DFT results

Task: estimate the optB88-vdW result for monoclinic Sc9Ni3PtAu5 (Cm) (closely spaced impurity pair) (remark: doubtful: the cells may differ in a second way, such as a distortion that only some of them made, so their differences needn't come from the stated change).
Answer: density of states within about 0.4 eV of the Fermi level 0.743 states/eV per atom

Q: What does hybrid DFT (HSE06) give for S substituting for P in Y2Pt6P (C2/m) (25% S)?
A: The density of states within about 0.4 eV of the Fermi level is 0.299 states/eV per atom.

Task: estimate the DFT (PBEsol) result for a S-on-C substitution (S(C)) in rock-salt columbium carbide (sublattice concentration 1/27).
Answer: density of states within about 0.4 eV of the Fermi level 0.370 states/eV per atom

Task: estimate the HSE12s result for an Ag-on-Pt substitution (Ag(Pt)) in orthorhombic Mo5RuPtAl (Pmm2) (sublattice concentration 1/4).
Answer: density of states within about 0.4 eV of the Fermi level 0.439 states/eV per atom

Q: What does AM05 give for an Ag-on-Rh substitution (Ag(Rh)) (12-fold site) in tetragonal Rh3Al (P4/mbm) (sublattice concentration 1/24)?
A: The density of states within about 0.4 eV of the Fermi level is 0.865 states/eV per atom.

Q: What does DFT (r2SCAN) give for a neutral Cu vacancy (7-fold site) in AgCu8Se6 (R-3) (30-atom cell)?
A: The density of states within about 0.4 eV of the Fermi level is 0.600 states/eV per atom.

Task: estimate the HSEsol result for a neutral vacant Au site (Va(Au)) (site 3 of 3) in monoclinic HfAu5 (C2/m) (36-site supercell).
Answer: density of states within about 0.4 eV of the Fermi level 0.358 states/eV per atom

Task: estimate the DFT (r2SCAN) result for an Y-on-Hf substitution (Y(Hf)) in tetragonal HfZr2Ru3 (P4/mmm) (sublattice concentration 1/4).
Answer: density of states within about 0.4 eV of the Fermi level 0.254 states/eV per atom

Task: estimate the DFT (PBEsol) result for a Ra-on-La substitution (Ra(La)) in rhombohedral LaCuO3 (Ra doping level: 12.5%) (remark: doubtful).
Answer: density of states within about 0.4 eV of the Fermi level 0.248 states/eV per atom

Task: estimate the N12 result for a neutral vacant Y site (Va(Y)) in tetragonal YCoGe (P4/nmm) (24-site supercell).
Answer: density of states within about 0.4 eV of the Fermi level 0.877 states/eV per atom

Task: estimate the OFR2 result for tetragonal MgY2Sc (P4mm).
Answer: density of states within about 0.4 eV of the Fermi level 1.426 states/eV per atom

Task: estimate the vdW-DF-cx result for triclinic Sr3Zn8Ga3 (P-1).
Answer: density of states within about 0.4 eV of the Fermi level 0.415 states/eV per atom

Task: estimate the r²SCAN+rVV10 result for a Fe-on-Mo substitution (Fe(Mo)) (site 1 of 3) in trigonal Mo3VS3Se5 (P3m1) (sublattice concentration 1/9).
Answer: density of states within about 0.4 eV of the Fermi level 0.292 states/eV per atom, spin polarisation near the Fermi level 22.48 %, net spin moment of the cell 4.69 μB and largest spin moment on one atom 2.028 μB

Task: estimate the DFT (PBEsol) result for a neutral vacant Al site (Va(Al)) (site 2 of 3) in trigonal Ti2CuAl3 (P3m1) (24-site supercell).
Answer: density of states within about 0.4 eV of the Fermi level 0.704 states/eV per atom

Task: estimate the DFT (PBEsol) result for rhombohedral lanthanum cobaltate.
Answer: density of states within about 0.4 eV of the Fermi level 0.672 states/eV per atom

Q: What does r²SCAN+SOC give for tetragonal RhPt3Zn4 (P4/mmm)?
A: The density of states within about 0.4 eV of the Fermi level is 0.233 states/eV per atom.